| Crystal | Theory | Remark | Result |
|---|---|---|---|
| YNi₅ in contact with GaN(0001) | r²SCAN with HSE06 band edges | this method failed its lab check | electron barrier 1.50 eV; hole barrier 1.65 eV |
| orthorhombic Y₃Ge₅(011)/orthorhombic InGaN₂(100) [wurtzite (11-20)] interface | r²SCAN+rVV10 with HSE06 band edges | this method failed a lab check: a barrier's change between two metals on one substrate | electron barrier -0.07 eV; hole barrier 1.67 eV |
| Al0.8125Ga0.1875As0.4375P0.5625/GaP on GaP(110) | HSE06 + spin-orbit coupling | - | electron barrier from the first layer into the second 0.528 eV; hole barrier from the first layer into the second -0.088 eV; theoretical first layer's gap 1.778 eV; theoretical second layer's gap 2.218 eV |
| Tl₃In electrode on amorphous HfO₂ | r²SCAN with HSE06 band edges | a learned potential made the glass; doubtful | hole barrier 4.03 eV |
| Pd(001)–BaO-terminated BaTiO₃(001) interface | r²SCAN+rVV10 | the interface didn't stay intact | spacing 2.31 Å |
| monoclinic NbSb₂(201̄)/monoclinic HfZrO₄(001) [ferroelectric hafnia (100)] stack | r²SCAN+rVV10 | - | shortest distance across 2.11 Å; interface dipole 0.27 eV |
| NiAl(110) on CaWO4(112) (scheelite structure) | r²SCAN+rVV10 with HSE06 band edges | - | electron barrier 1.17 eV |
| Ba₃Ru electrode on amorphous SiO₂ | r²SCAN with HSE06 band edges | a learned potential made the glass; doubtful | hole barrier 6.475 eV |
| Nb₃Sb in contact with 4H-SiC(0001̄) | r²SCAN with HSE06 band edges | this method failed its lab check | electron barrier 1.72 eV; hole barrier 1.41 eV |
| cubic Al(100)/cubic ThGe(100) stack | r²SCAN+rVV10 | - | work of separation 1.74 J/m²; shortest distance across 2.53 Å; contact potential 0.55 eV |
| ZrSiS/1L h-BN junction | r²SCAN+rVV10 | - | unrelaxed work of separation 0.278 J/m²; spacing 3.37 Å; work function of the contact 4.849 eV; change of vacuum level on adding the sheet -0.188 eV |
| Hg0.1875Zn0.8125Te/Zn0.25Cd0.75Se0.6875Te0.3125 on Hg0.1875Zn0.8125Te(001) | HSE06 + spin-orbit coupling | - | electron barrier from the first layer into the second -0.661 eV; hole barrier from the first layer into the second 0.455 eV; theoretical first layer's gap 1.444 eV; theoretical second layer's gap 1.238 eV |